With WC, we obtain for SrNiPdSi (P-6m2, #187) a density of states within about 0.2 eV of the Fermi energy of 0.549 states/eV per atom and a relative total energy (R3m phase taken as zero) of -1.93 meV per atom. Calculations on MnPtRuSn (F-43m, #216) (external pressure of 4 GPa) with r²SCAN yield a density of states within about 0.2 eV of the Fermi energy of 0.269 states/eV per atom, an average Fermi velocity of 6.175 10⁵ m/s, a DOS spin polarization near EF of 89.79 % and a maximum local spin moment of 3.923 μB. Calculations on ZnHfNbC (P2/m) with r2SCAN+SOC yield a density of states within about 0.2 eV of the Fermi energy of 0.498 states/eV per atom. With r²SCAN, we obtain for IrPd2 (I4/mmm) a density of states within about 0.2 eV of the Fermi energy of 1.724 states/eV per atom and an average Fermi velocity of 3.273 10⁵ m/s. Calculations on La₂Ni₄CoSi₃ (P-4m2, #115) with MS1 yield a density of states within about 0.2 eV of the Fermi energy of 0.734 states/eV per atom, a DOS spin polarization near EF of -5.48 % and a maximum local spin moment of 1.851 μB. With LDA, we obtain for VCo₂Pb (I4/mmm, #139) (constrained to the VCo₂Ge lattice) a density of states within about 0.2 eV of the Fermi energy of 1.492 states/eV per atom, an average Fermi velocity of 1.532 10⁵ m/s, a DOS spin polarization near EF of -13.87 % and a maximum local spin moment of 0.443 μB. Calculations on LaScSi (I4/mmm, #139) with r²SCAN yield a density of states within about 0.2 eV of the Fermi energy of 1.163 states/eV per atom. Calculations on LaPdSi₂ (Cmcm, #63) with vdW-DF yield a density of states within about 0.2 eV of the Fermi energy of 0.417 states/eV per atom.